| Compound | Symmetry | Case | Functional | Remark | Result | expt. |
|---|---|---|---|---|---|---|
| Sr₂GeO₄ | Ama2 | - | hybrid DFT (HSE06) | - | lattice constant a 7.921 Å; lattice constant b 9.398 Å; lattice constant c 5.865 Å | - |
| Cs₂SnCl₄Br₂ | I4/mmm | (100) face, 7.5 Å thick layer | PET-MAD-S 1.6 (machine-learned potential) | - | surface energy 0.12 J/m² | - |
| Ti₂Pt₃Zn₂ | R-3m | - | r2SCAN+SOC | - | energy of formation -0.75 eV per atom | - |
| GeS | P2₁/m | - | hybrid DFT (HSE06) | - | calculated widest gap near the Fermi level 0.900 eV; calculated gap between filled and empty levels 0.900 eV | GeS (orthorhombic, Pnma): band gap 1.74 eV (4.2 K) |
| Ta₃AlC₂ MAX phase | - | aluminum-site mercury (HgAl), x_Hg = 12.5% | DFT (r2SCAN) | - | density of states within about 0.4 eV of the Fermi level 0.240 states/eV per atom | - |
| Hf₃Ru₂Pd | - | thin film exposing the (101) face, roughly 12 Å in thickness, a {310} face of the cubic parent, outermost ruthenium substituted with osmium | PBEsol+DMFT | - | largest lasting moment of a d shell in the paramagnet 0.071 μB; largest instantaneous moment of a d shell 1.472 μB; mass enhancement of the quasiparticles 1.027 | - |
| LaAuGa₂Al₄ | P4/mmm | - | HSEsol | - | bulk modulus 94 GPa | - |
| Mg2Y2Cu | Ibam | (100) surface, 12.7 Å film | DFT (LDA) | - | density of states within about 0.2 eV of the Fermi level 0.935 states/eV per atom | - |
| TaW₂MoSe₈ | Cm | neutral selenium-on-tungsten antisite defect (SeW) (site 2 of 2), 24-atom cell, chemical potentials of the pure elements | PET-OMat-S (machine-learned potential) | doubtful: it includes the strain energy of another functional's geometry | defect formation energy 3.81 eV | - |
| Mo2Ir3Rh3 | P-6m2 | neutral Mo vacancy (site 2 of 2), 24-atom cell, from the pure elements | hybrid DFT (HSE06) | doubtful: it includes the strain energy of another functional's geometry | defect formation energy 2.67 eV | - |
| Ta₅W₂ | R-3m | (0001) face, 13.0 Å thick layer | HISS | doubtful: it includes the strain energy of another functional's geometry | surface energy 3.82 J/m² | - |
| GaAl₄As₅ | I-4m2 | - | hybrid DFT (HSE06) | - | volume 22.9 Å³ per atom | - |
| Ti₈TaWCo₆ | I4/mmm | - | DFT-PBEsol | - | density of states within about 0.4 eV of the Fermi level 1.095 states/eV per atom; highest zone-centre vibration of the computed cell 327.3 cm⁻¹; energy of mixing from Ti4WCo3 and Ti4TaCo3 in the P4/mmm structure 8.684 meV/atom | - |
| Zr₂InAl | I-4m2 | indium-site cadmium (CdIn), x_Cd = 20% | MN15-L | - | density of states within about 0.4 eV of the Fermi level 0.651 states/eV per atom | - |
| BeCd₄SSe₄ | R3m | - | DFT-PBEsol | - | volume 25.1 Å³ per atom | - |
| Ta₂NbMoCo₁₂ | C2 | neutral cobalt vacancy (VCo) (site 3 of 6), 32-atom simulation cell | DFT (LDA) | - | density of states within about 0.4 eV of the Fermi level 1.088 states/eV per atom | - |
| cubic BaF₂ | - | (110) face, 8.7 Å thick layer | r2SCAN+rVV10 | - | electron affinity 0.44 eV | - |
| Ti₄SnSiN₂ | P-6m2 | nitrogen-site carbon (CN), 1 of 8 replaced | DFT (LDA) | - | density of states within about 0.4 eV of the Fermi level 0.559 states/eV per atom | - |
| wurtzite-stannite MgCu₂SiSe₄ | - | selenium-site sulfur (SSe) (site 1 of 3), 1 of 16 replaced | hybrid DFT (HSE06) | - | substitution energy -0.31 eV | - |
| HfZrMo | I4mm | (100) face, 5.0 Å thick layer | DFT-PBEsol | - | density of states within about 0.2 eV of the Fermi level 1.290 states/eV per atom | - |
| IrIn₂ | I4/mcm | - | DFT-PBEsol | - | density of states within about 0.2 eV of the Fermi level 0.484 states/eV per atom; shear modulus (Hill average) 44.94 GPa; Young's modulus (Hill average) 119.3 GPa; elastic constant C11 162.5 GPa; elastic constant C12 113.7 GPa; elastic constant C13 72.55 GPa | - |
| Nb₂Cu₃Al | P6₃/mmc | (10-10) face, 4.3 Å thick layer | DFT-PBEsol | - | surface energy 2.21 J/m² | - |
| Mn3Fe3Ge2 | P-6m2 | neutral B interstitial, 24-atom cell | DFT (r2SCAN) | - | density of states within about 0.4 eV of the Fermi level 0.679 states/eV per atom; spin polarisation near the Fermi level -30.67 %; net spin moment of the cell 51.21 μB; largest spin moment on one atom 3.446 μB | - |
| InGaO₃ II | - | gallium-site iridium (IrGa), 1 of 6 replaced | DFT (r2SCAN) | - | largest spin moment on one atom 1.072 μB | - |